When aluminium phosphate (I-4) is calculated with GLLB-SC, the CBM effective mass is 0.61 m_e. We ran MACE-MPA-0 (machine-learned potential) on BaAl2SnO6 (R3) (remark: without LO-TO splitting) and found that its highest-frequency Γ mode without LO–TO splitting is 678 1/cm. When Bi2MnFeO6 (P4/mmm) (pressurized to 4 GPa) is calculated with PBE, the DOS near E_F (about ±0.2 eV) is 0.363 states/eV per atom, the spin polarization ratio near the Fermi energy is -42.76 % and the max. atomic spin moment m_s is 3.195 μB. We ran PET-OMat-S (machine-learned potential) on cubic CsMnF3 (Pm-3m) and found that its incompressibility is 57 GPa. We ran PBE+U on Ca2CuFe2O5 (Cmmm) and found that its lattice constant a is 3.996 Å, its lattice parameter b is 19.61 Å and its c-axis length is 3.243 Å. When MnFe2CoNi2 (P2/m) (uniaxial strain ∥ [010]: +1.6%, transverse dimensions constant) is calculated with PBE, the DOS near E_F (about ±0.2 eV) is 0.717 states/eV per atom, the spin polarization ratio near the Fermi energy is -46.74 %, the max. atomic spin moment m_s is 3.231 μB, the strain energy is 2.231 meV atom⁻¹ and the tension-positive uniaxial stress is 3.705 GPa. When Bi5SbAs6 (Cm) is calculated with PET-OMAD-S (machine-learned potential), the atomic volume is 27.1 Å³/atom. When In2AlAs3 (P3m1) is calculated with PET-OMat-S (machine-learned potential), the Hill shear modulus is 28.97 GPa, the polycrystalline Young's modulus (Hill) is 73.57 GPa, the c11 is 96.40 GPa, the c12 is 34.21 GPa, the c13 is 28.40 GPa and the c33 is 105.2 GPa.